First-principles data

Formula, Space group, System, Theory, "Distance from the Ta atom to its nearest neighbour, Al (charge +2) [Å]", "Distance from the Ta atom to its nearest neighbour, Al (charge +1) [Å]", "Distance from the Ta atom to its nearest neighbour, Al (charge 0) [Å]"
Al8SbAs7, F-43m, "interstitial Ta, an ordered alloy", DD-RSH-CAM, 2.70, 2.63, 2.57
Al2SbAs, "P-4m2, No. 115", "Ta interstitial defect, chemically ordered alloy", r2SCAN+rVV10, 2.77, 2.70, 2.68